Calculated properties

| compound | theory | remark | energy of a surface-bond-breaking form relative to the ground-state intact form [eV] |
|---|---|---|---|
| 2-atom Nb cluster on the bare, p(2×2)-reconstructed Ge(100) surface with buckled dimers | r²SCAN+rVV10 | this method missed its lab check; reactions weren't searched for, so a lower one may exist | -0.77 |
| Mg_4 cluster on the clean InP(110) surface | r²SCAN+rVV10 | this method missed its lab check; reactions weren't searched for, so a lower one may exist | -1.53 |
| Fe_4 cluster adsorbed on the α-cristobalite SiO2(101) surface at a coverage of 4.9 single silanols/nm² | r²SCAN+rVV10 | this method missed its lab check; reactions weren't searched for, so a lower one may exist | -1.81 |